1. underdense amorphous InGaZnO4 of density 4.75 g/cm³, O atom (bonded to 1 In, 1 Ga and 1 Zn at 1.81 to 2.05 Å), melt-quench model no. 8, without defects: LAK on r2SCAN geometries (remark: such values missed their lab check; a learned potential made the glass) quadrupole coupling C_Q of ¹⁷O 5.55 MHz